DFT results

Calculations on Y₆Ir₅Ga₇ (P6₃/mcm, hexagonal) with r²SCAN yield an electrons per atom (filled shells, Y 4d) of 2.1, a band centre from the Fermi level (filled shells, Y 4d) of -2.47 eV, an electrons per atom (filled shells, Ir 5d) of 8.0, a band centre from the Fermi level (filled shells, Ir 5d) of -2.73 eV, an electrons per atom (filled shells, Ga 4s) of 1.0 and a band centre from the Fermi level (filled shells, Ga 4s) of -6.99 eV.
Calculations on Hf₂Cr₄Ge₅ (Ibam, orthorhombic) with r²SCAN yield an electrons per atom (filled shells, Hf 5d) of 3.2, a band centre from the Fermi level (filled shells, Hf 5d) of -2.84 eV, an electrons per atom (filled shells, Cr 3d) of 5.1, a band centre from the Fermi level (filled shells, Cr 3d) of -2.25 eV, an electrons per atom (filled shells, Ge 4s) of 1.3 and a band centre from the Fermi level (filled shells, Ge 4s) of -9.43 eV.
With r²SCAN, we obtain for Y₄AuTeS₂ (P2/m, monoclinic) an electrons per atom (filled shells, Te 5p) of 4.5, a band centre from the Fermi level (filled shells, Te 5p) of -4.17 eV, an electrons per atom (filled shells, S 3p) of 4.7 and a band centre from the Fermi level (filled shells, S 3p) of -5.26 eV.
Calculations on La₃PuO₆ (R3̄, rhombohedral) with r²SCAN+U yield an electrons per atom (filled shells, La 5d) of 1.2, a band centre from the valence band top (filled shells, La 5d) of -4.60 eV, an electrons per atom (filled shells, La 4f) of 0.2, a band centre from the valence band top (filled shells, La 4f) of -3.88 eV, an electrons per atom (filled shells, Pu 6d) of 1.2 and a band centre from the valence band top (filled shells, Pu 6d) of -4.69 eV.
With r²SCAN+rVV10, we obtain for LaMgInTe₃ (Cmcm, orthorhombic) an electrons per atom (filled shells, Te 5s) of 1.8, a band centre from the valence band top (filled shells, Te 5s) of -10.46 eV, an electrons per atom (filled shells, Te 5p) of 4.7 and a band centre from the valence band top (filled shells, Te 5p) of -1.98 eV.
Calculations on C₁₃H₁₃AgN₂O₂S (P1̄, triclinic) with r²SCAN+rVV10 yield an electrons per atom (filled shells, N 2p) of 3.7, a band centre from the valence band top (filled shells, N 2p) of -4.62 eV, an electrons per atom (filled shells, H 1s) of 0.7, a band centre from the valence band top (filled shells, H 1s) of -5.94 eV, an electrons per atom (filled shells, S 3p) of 1.5 and a band centre from the valence band top (filled shells, S 3p) of -7.62 eV.
With r²SCAN+rVV10, we obtain for Sr₄Au₂Bi₅ (P2/m, monoclinic) an electrons per atom (filled shells, Au 5d) of 9.8, a band centre from the Fermi level (filled shells, Au 5d) of -4.50 eV, an electrons per atom (filled shells, Bi 6s) of 1.9, a band centre from the Fermi level (filled shells, Bi 6s) of -10.77 eV, an electrons per atom (filled shells, Bi 6p) of 3.9 and a band centre from the Fermi level (filled shells, Bi 6p) of -2.18 eV.
Calculations on La₃NiBi (Pnma, orthorhombic) with r²SCAN+rVV10 yield an electrons per atom (filled shells, Bi 6s) of 1.6, a band centre from the Fermi level (filled shells, Bi 6s) of -10.97 eV, an electrons per atom (filled shells, Bi 6p) of 3.7 and a band centre from the Fermi level (filled shells, Bi 6p) of -2.54 eV.
Calculations on Ca2Rh3PtGe4 (P-4m2) with r²SCAN yield an electrons per atom (filled shells, Ge 4p) of 2.9 and a band centre from the Fermi level (filled shells, Ge 4p) of -3.73 eV.
Calculations on Pd₅CuAg₄ (P4/mmm, tetragonal) with r²SCAN yield an electrons per atom (filled shells, Pd 4d) of 9.5, a band centre from the Fermi level (filled shells, Pd 4d) of -2.10 eV, an electrons per atom (filled shells, Cu 3d) of 9.8, a band centre from the Fermi level (filled shells, Cu 3d) of -2.12 eV, an electrons per atom (filled shells, Ag 4d) of 9.8 and a band centre from the Fermi level (filled shells, Ag 4d) of -4.33 eV.
With r²SCAN, we obtain for Gd6C3Cl5 (C2/m) an electrons per atom (filled shells, Cl 3p) of 5.4 and a band centre from the Fermi level (filled shells, Cl 3p) of -5.58 eV.
Calculations on Cu₄Au₃Zn₄ (Immm, orthorhombic) with r²SCAN yield an electrons per atom (filled shells, Cu 3d) of 9.8, a band centre from the Fermi level (filled shells, Cu 3d) of -2.93 eV, an electrons per atom (filled shells, Au 5d) of 9.7, a band centre from the Fermi level (filled shells, Au 5d) of -5.07 eV, an electrons per atom (filled shells, Zn 3d) of 10 and a band centre from the Fermi level (filled shells, Zn 3d) of -7.81 eV.
With r²SCAN, we obtain for Mg₃Ru₂IrSn₃ (P6̄2m, hexagonal) an electrons per atom (filled shells, Ru 4d) of 7.8, a band centre from the Fermi level (filled shells, Ru 4d) of -1.82 eV, an electrons per atom (filled shells, Ir 5d) of 8.6, a band centre from the Fermi level (filled shells, Ir 5d) of -2.47 eV, an electrons per atom (filled shells, Sn 5s) of 1.5 and a band centre from the Fermi level (filled shells, Sn 5s) of -7.91 eV.
Calculations on Nb₂RuPdSn₂ (I4̄2d, tetragonal) with r²SCAN yield an electrons per atom (filled shells, Sn 5s) of 1.3, a band centre from the valence band top (filled shells, Sn 5s) of -7.61 eV, an electrons per atom (filled shells, Sn 5p) of 2.9 and a band centre from the valence band top (filled shells, Sn 5p) of -2.56 eV.
With r²SCAN, we obtain for Ni₁₂ZnIn₃ (P4/mmm, tetragonal) an electrons per atom (filled shells, In 5p) of 2.5 and a band centre from the Fermi level (filled shells, In 5p) of -4.06 eV.
With r²SCAN+rVV10, we obtain for Ba₂PaSb₃ (C2/m, monoclinic) an electrons per atom (filled shells, Ba 5p) of 6.0, a band centre from the valence band top (filled shells, Ba 5p) of -13.01 eV, an electrons per atom (filled shells, Pa 6d) of 2.9, an electrons per atom (filled shells, Pa 5f) of 1.6, a band centre from the valence band top (filled shells, Pa 5f) of -0.44 eV and an electrons per atom (filled shells, Sb 5s) of 1.6.